crystal  space group  functional  enthalpy of mixing ΔH_mix from the F-43m end members ZnTe and ZnS [meV per atom]
Zn4Te3S  P-43m, #215  WC  42.04